Computed values

La2CoSi (space group R3m) was studied in BEEF-vdW, where its density of states N(E) averaged over approximately EF ± 0.2 eV equals 1.081 states/eV per atom and its average vF equals 2.146 10⁵ m/s.

Within r²SCAN, Ag2MgSrSi2 (space group #164) is found to have a density of states N(E) averaged over approximately EF ± 0.2 eV of 0.394 states/eV per atom.

Within HISS+SOC, Sc2InYTe2 (space group #99) (+1.6% biaxial strain in the (001) plane, other dimensions held) is found to have a density of states N(E) averaged over approximately EF ± 0.2 eV of 0.526 states/eV per atom, a ΔE vs. the undeformed cell of 4.681 meV/atom and an average in-plane normal stress (+ tensile, − compressive) of 1.760 GPa.

yttrium hypocarbide electride was studied in LAK, where its density of states N(E) averaged over approximately EF ± 0.2 eV equals 0.593 states/eV per atom and its average vF equals 1.949 10⁵ m/s.

CoYSi (space group #129) was studied in GGA-PBEsol, where its density of states N(E) averaged over approximately EF ± 0.2 eV equals 0.953 states/eV per atom, its spin polarisation near the Fermi level equals 8.45 % and its maximum atom-resolved spin moment equals 0.030 Bohr magnetons.

HfTiZrN3 (space group #44) was studied in HSE, where its density of states N(E) averaged over approximately EF ± 0.2 eV equals 0.313 states/eV per atom.

Within TM, Mn2GeSe4 (space group #65) (remark: not the ground state) is found to have a density of states N(E) averaged over approximately EF ± 0.2 eV of 0.305 states/eV per atom and a maximum atom-resolved spin moment of 4.122 Bohr magnetons.

Within HSE, In2Co3Ge2 (space group #71) is found to have a density of states N(E) averaged over approximately EF ± 0.2 eV of 0.249 states/eV per atom.

Within r2SCAN-L, Ru2CaGeAs (space group #107) (+1% biaxial strain in the (100) plane) is found to have a density of states N(E) averaged over approximately EF ± 0.2 eV of 0.558 states/eV per atom, a ΔE vs. the undeformed cell of 1.510 meV/atom and an average in-plane normal stress (+ tensile, − compressive) of 1.679 GPa.

CsLiCdF6 (space group P312) was studied in r²SCAN, where its density of states N(E) averaged over approximately EF ± 0.2 eV equals 1.083 states/eV per atom.

Within GGA-PBEsol, SnInNb (space group #63) is found to have a density of states N(E) averaged over approximately EF ± 0.2 eV of 0.385 states/eV per atom.

Within r²SCAN, W2V5Zr (space group #139) is found to have a density of states N(E) averaged over approximately EF ± 0.2 eV of 1.490 states/eV per atom.

Within mBEEF, BiHgBaH (space group #129) is found to have a density of states N(E) averaged over approximately EF ± 0.2 eV of 0.202 states/eV per atom.

Ga2CuAg (space group #25) was studied in r2SCAN+rVV10, where its density of states N(E) averaged over approximately EF ± 0.2 eV equals 0.239 states/eV per atom and its average vF equals 9.322 10⁵ m/s.

Within r²SCAN, GaPd2Mn (space group #225) is found to have a density of states N(E) averaged over approximately EF ± 0.2 eV of 0.425 states/eV per atom, an average vF of 7.754 10⁵ m/s, a spin polarisation near the Fermi level of -17.93 % and a maximum atom-resolved spin moment of 4.186 Bohr magnetons.

Within r2SCAN+SOC, Cu3BiS2Te2 (space group Cmm2) is found to have a density of states N(E) averaged over approximately EF ± 0.2 eV of 0.360 states/eV per atom.

MoHfS3Te (space group #156) (at 2 GPa) was studied in HSE06+D3(BJ), where its density of states N(E) averaged over approximately EF ± 0.2 eV equals 0.508 states/eV per atom.

Within HSE03, Pt3Ir (space group #139) is found to have a density of states N(E) averaged over approximately EF ± 0.2 eV of 1.066 states/eV per atom and an average vF of 4.076 10⁵ m/s.

AlCo3 (space group #225) was studied in LDA, where its density of states N(E) averaged over approximately EF ± 0.2 eV equals 1.410 states/eV per atom, its average vF equals 1.823 10⁵ m/s, its spin polarisation near the Fermi level equals -65.77 % and its maximum atom-resolved spin moment equals 1.620 Bohr magnetons.

TaTiSi2P2 (space group P4mm) was studied in AM05, where its density of states N(E) averaged over approximately EF ± 0.2 eV equals 0.240 states/eV per atom.

Within HSE, VSb2 (space group I4/mcm) (-1% biaxial strain in the (110) plane) is found to have a density of states N(E) averaged over approximately EF ± 0.2 eV of 0.439 states/eV per atom, a ΔE vs. the undeformed cell of 3.259 meV/atom and an average in-plane normal stress (+ tensile, − compressive) of -2.800 GPa.

Within r²SCAN, antiperovskite PdFe3N is found to have a density of states N(E) averaged over approximately EF ± 0.2 eV of 0.639 states/eV per atom, a spin polarisation near the Fermi level of -78.97 % and a maximum atom-resolved spin moment of 2.809 Bohr magnetons.

Ga5N4As (space group #44) (on the lattice of Al5N4As) was studied in LDA, where its density of states N(E) averaged over approximately EF ± 0.2 eV equals 0.080 states/eV per atom.

ZnPd5 (space group #65) was studied in HSE, where its density of states N(E) averaged over approximately EF ± 0.2 eV equals 0.628 states/eV per atom.

Within r2SCAN+SOC, ZnTaNb6 (space group #139) is found to have a density of states N(E) averaged over approximately EF ± 0.2 eV of 1.150 states/eV per atom.

Al2TlCo3 (space group #123) (on the lattice of Co3GeAl2) was studied in HSE, where its density of states N(E) averaged over approximately EF ± 0.2 eV equals 0.240 states/eV per atom.

Within WC, SnCdZn2Pd4 (space group #123) is found to have a density of states N(E) averaged over approximately EF ± 0.2 eV of 0.391 states/eV per atom.

Ca4Ru (space group Pm-3m) was studied in HISS, where its density of states N(E) averaged over approximately EF ± 0.2 eV equals 0.501 states/eV per atom.

Within r2SCAN+SOC, In2Na4PSb (space group #38) (on the lattice of Na4Ag2PSb) is found to have a density of states N(E) averaged over approximately EF ± 0.2 eV of 0.480 states/eV per atom.

CoAgB (space group #129) was studied in r²SCAN, where its density of states N(E) averaged over approximately EF ± 0.2 eV equals 0.357 states/eV per atom, its directionally averaged bare plasma frequency equals 4.461 eV, its in-plane Drude plasma frequency equals 4.683 eV, its c-axis unscreened plasma energy equals 3.980 eV, its ⟨ρλ⟩ (orientational average) equals 13.57 10⁻¹⁶ Ω m² and its basal-plane ρλ equals 12.66 10⁻¹⁶ Ω m².

iron diantimonide (space group #140) was studied in GGA-PBEsol, where its density of states N(E) averaged over approximately EF ± 0.2 eV equals 0.925 states/eV per atom, its spin polarisation near the Fermi level equals -41.42 % and its maximum atom-resolved spin moment equals 2.066 Bohr magnetons.

Within GGA-PBEsol, NiLaO2 (space group #123) (-3% biaxial strain in the (100) plane, other dimensions held) is found to have a density of states N(E) averaged over approximately EF ± 0.2 eV of 0.312 states/eV per atom, an average vF of 4.986 10⁵ m/s, a maximum atom-resolved spin moment of 0.000 Bohr magnetons, a ΔE vs. the undeformed cell of 29.52 meV/atom and an average in-plane normal stress (+ tensile, − compressive) of -13.60 GPa.